crystal	symmetry	method	density of states at the Fermi level [per eV per atom]
InAg₁₄Cu	No. 38	r2SCAN	0.26
CoNiPd3	P21/m	r2SCAN	0.91
TaTe₂	No. 62	r2SCAN+rVV10	0.45
Zr2RhCu	P21/m	r2SCAN	0.55
InIrSr	No. 12	r2SCAN	0.68
Sn₃GaPd	No. 12	r2SCAN	0.31
Heusler Cu2HfAl	Fm-3m	r2SCAN	0.28
Y4Cu2AuSb8	I-42m	r2SCAN	0.29